## dried amorphous SiO₂ substrate with exposed, strained silicon sites and 1.4 × 10¹⁴ free OH groups per cm², surface O atom (bonded to Si, and to Al of the adsorbate; 0.9 Å below the adsorbate-free surface's top heavy atom) beside reacted AlMe2Cl (split into CH3AlCl (on O) and CH3 (on Si)), coverage 0.69 per nm²
HSE06 ΔSCF on r2SCAN+rVV10 geometries results
remark: its lab check passed, but had no case like this; one small patch, and a learned potential made the glass; the surface is metastable, as it has a lower form; other products may be lower
core-level O 1s binding energy (from the vacuum level of the adsorbate-free surface, calibrated to one measured line): 537.38 eV
core-level O 1s binding-energy shift (relative to the substrate's own line): -0.78 eV